Simulation summary

Compound	Space group	System	Method	Result
FeNbF6	P-1	(01-1) surface, ending in F over 2 F	r2SCAN+U	surface energy γ 0.28 J/m²
Cu2MgSiTeSe3 (1 1 0)	#8	top layer half a layer of Mg, then Se, from the bulk band edges	r2SCAN	valence band maximum below the vacuum level 5.50 eV
alpha-AgGaO2	-	Ag vacancy migration, ion charge: 1, path: the easiest	HSE06 on a learned potential's paths	diffusion barrier 0.55 eV
Rh2FeSn (1 1 2)	#139	top layer Rh2FeSn, then Rh2FeSn	r2SCAN	isotropic surface stress f (tensile positive) 3.1 N/m
monoclinic HfO2	#14	In at the Hf position (In_Hf)	HSE06	magnetic moment (q = 0) 1 μB; magnetic moment (q = -1) 0 μB
α-GeTe	-	interstitial Cl (Cl_i)	r2SCAN+rVV10 with HSE06 band edges	number of unpaired electrons (q = +1) 0.00; number of unpaired electrons (q = 0) 1; number of unpaired electrons (q = -1) 0.00
α-Zn2V2O7	-	Cl at the O position (Cl_O), 8f site at (0.22, 0.42, 0.11)	HSE06	donor level (+/0) above Ev 2.05 eV; donor level (+/0) below Ec 1.98 eV
FeO3	#12	-	r2SCAN+U+rVV10	formation energy from the elements -0.78 eV per atom
CaNiSn2	Cmcm	(001) surface, ending in Sn over CaNi	r2SCAN	surface energy γ 0.79 J/m²
Li2TaNbO6	R3	Li migration by the interstitial mechanism, charge: 1, path: the easiest that leads in all three directions	r2SCAN on a learned potential's paths	activation energy for migration in all three dimensions 0.81 eV
Ba3V2Se8	R-3m	(10-11) surface, ending in half a plane of Ba over BaSe, from the bulk band edges	HSE06	valence band maximum below the vacuum level 4.52 eV
Sc3Rh5B2	#127	Rh/Sc site exchange, charge: 0	r2SCAN	defect formation energy E_form of a closely spaced antisite pair 3.26 eV